Simulation summary

[r²SCAN] trigonal Bi2 In4 S9 (space group P-3c1), at 300 K: median free path (heat carriers) = 40 nm, median speed (heat carriers) = 1.9 km/s, median lifetime (heat carriers) = 19 ps
[r²SCAN] GeRuS (space group Pmn21), at 600 K: median free path (heat carriers) = 43 nm, median speed (heat carriers) = 3.4 km/s, median lifetime (heat carriers) = 12 ps
[r²SCAN] hexagonal Ga2S3 (space group P61), at 300 K: median free path (heat carriers) = 130 nm, median speed (heat carriers) = 2.4 km/s, median lifetime (heat carriers) = 43 ps
[r²SCAN] Ti2AlC MAX phase (space group P6_3/mmc), at 600 K: median free path (heat carriers) = 21 nm, median speed (heat carriers) = 3.6 km/s, median lifetime (heat carriers) = 5.6 ps
[r²SCAN] 1111-type CaFeAsF, at 300 K: median free path (heat carriers) = 19 nm, median speed (heat carriers) = 2.3 km/s, median lifetime (heat carriers) = 9.0 ps
[r2SCAN+U] monoclinic F2 Mn1 Ni1 O2 (space group P2/c), at 300 K: median free path (heat carriers) = 41 nm, median speed (heat carriers) = 3.6 km/s, median lifetime (heat carriers) = 9.8 ps
[r2SCAN+U] monoclinic F8 Ni2 Pd1 (space group C2/m), at 600 K: median free path (heat carriers) = 13 nm, median speed (heat carriers) = 2.6 km/s, median lifetime (heat carriers) = 4.3 ps
[r2SCAN+rVV10] orthorhombic S1 Se1 Sn2 (space group Pmn2_1), at 300 K: median free path (heat carriers) = 14 nm, median speed (heat carriers) = 1.5 km/s, median lifetime (heat carriers) = 8.6 ps
[r2SCAN+rVV10] rhombohedral Pt1 S8 Sn3 (space group R-3m), at 600 K: median free path (heat carriers) = 45 nm, median speed (heat carriers) = 3.1 km/s, median lifetime (heat carriers) = 12 ps
[r2SCAN+rVV10] CdSnSbAs (space group Cc), at 600 K: median free path (heat carriers) = 82 nm, median speed (heat carriers) = 1.9 km/s, median lifetime (heat carriers) = 42 ps
[r2SCAN+rVV10] rhombohedral Ga2 Mg1 Te4 (space group R-3m), at 600 K: median free path (heat carriers) = 14 nm, median speed (heat carriers) = 1.7 km/s, median lifetime (heat carriers) = 7.2 ps
[r2SCAN+rVV10] monoclinic Cr1 P1 Se4 (space group C2/m), at 300 K: median free path (heat carriers) = 67 nm, median speed (heat carriers) = 2.0 km/s, median lifetime (heat carriers) = 31 ps
[r2SCAN+rVV10] orthorhombic Ba5 In4 S7 Te4 (space group Imm2), at 300 K: median free path (heat carriers) = 18 nm, median speed (heat carriers) = 1.4 km/s, median lifetime (heat carriers) = 12 ps
[r²SCAN] cubic Hf1 Ru2 Si1 (space group Fm-3m), at 600 K: median free path (heat carriers) = 12 nm, median speed (heat carriers) = 2.4 km/s, median lifetime (heat carriers) = 4.9 ps
[r2SCAN+rVV10] monoclinic Ag2 Ba2 Se5 Th1 (space group C2/m), at 300 K: median free path (heat carriers) = 22 nm, median speed (heat carriers) = 1.5 km/s, median lifetime (heat carriers) = 13 ps
[r²SCAN] cubic Cs1 F3 Pd1 (space group Pm-3m), at 300 K: median free path (heat carriers) = 8.1 nm, median speed (heat carriers) = 2.2 km/s, median lifetime (heat carriers) = 4.0 ps
[r2SCAN+U] monoclinic Ca1 Fe1 La1 Ni1 O6 (space group Pc), at 300 K: median free path (heat carriers) = 32 nm, median speed (heat carriers) = 3.3 km/s, median lifetime (heat carriers) = 7.8 ps
[r²SCAN] orthorhombic Cr1 Cu1 Ge1 S4 (space group Imma), at 600 K: median free path (heat carriers) = 64 nm, median speed (heat carriers) = 3.2 km/s, median lifetime (heat carriers) = 14 ps
[r²SCAN] wurtzite AlP (space group P63mc), at 600 K: median free path (heat carriers) = 76 nm, median speed (heat carriers) = 4.2 km/s, median lifetime (heat carriers) = 15 ps
[r²SCAN] Cu3Au-type PdCu3, at 300 K: median free path (heat carriers) = 7.6 nm, median speed (heat carriers) = 2.4 km/s, median lifetime (heat carriers) = 3.2 ps
[r²SCAN] orthorhombic bismuth indate (BiInO3) (space group Pnma), at 300 K: median free path (heat carriers) = 16 nm, median speed (heat carriers) = 2.2 km/s, median lifetime (heat carriers) = 7.4 ps
[r²SCAN] rhombohedral Al1 B3 Ba3 O9 (space group R-3), at 600 K: median free path (heat carriers) = 21 nm, median speed (heat carriers) = 2.8 km/s, median lifetime (heat carriers) = 6.0 ps
[r2SCAN+U] monoclinic Hg2 Mn3 O8 (space group C2/m), at 300 K: median free path (heat carriers) = 24 nm, median speed (heat carriers) = 2.5 km/s, median lifetime (heat carriers) = 11 ps
[r²SCAN] rhombohedral octalithium plumbate (Li8PbO6) (space group R-3), at 300 K: median free path (heat carriers) = 37 nm, median speed (heat carriers) = 3.6 km/s, median lifetime (heat carriers) = 7.9 ps
[r²SCAN] rhombohedral boron phosphide (BP) (space group R-3m), at 600 K: median free path (heat carriers) = 99 nm, median speed (heat carriers) = 6.2 km/s, median lifetime (heat carriers) = 16 ps
[r2SCAN+U] trigonal Fe1 Ir1 O6 Sc1 (space group P-31c), at 600 K: median free path (heat carriers) = 16 nm, median speed (heat carriers) = 3.2 km/s, median lifetime (heat carriers) = 4.6 ps
[r²SCAN] orthorhombic B3 V2 (space group Cmcm), at 600 K: median free path (heat carriers) = 130 nm, median speed (heat carriers) = 6.1 km/s, median lifetime (heat carriers) = 20 ps
[r2SCAN+U] trigonal F6 Mg1 Ni1 Zn1 (space group P-31c), at 600 K: median free path (heat carriers) = 15 nm, median speed (heat carriers) = 3.1 km/s, median lifetime (heat carriers) = 3.7 ps
[r²SCAN] hexagonal Au1 Ir1 S2 (space group P6_3/mmc), at 600 K: median free path (heat carriers) = 58 nm, median speed (heat carriers) = 2.5 km/s, median lifetime (heat carriers) = 27 ps
[r2SCAN+rVV10] monoclinic Bi1 In2 Sb1 Te4 (space group P2/m), at 300 K: median free path (heat carriers) = 8.9 nm, median speed (heat carriers) = 1.5 km/s, median lifetime (heat carriers) = 5.4 ps
[r²SCAN] rhombohedral In1 O3 Sc1 (space group R-3), at 300 K: median free path (heat carriers) = 94 nm, median speed (heat carriers) = 3.5 km/s, median lifetime (heat carriers) = 23 ps
[r²SCAN] orthorhombic dicalcium aluminate (Ca2Al2O5) (space group Fmmm), at 300 K: median free path (heat carriers) = 35 nm, median speed (heat carriers) = 4.4 km/s, median lifetime (heat carriers) = 6.0 ps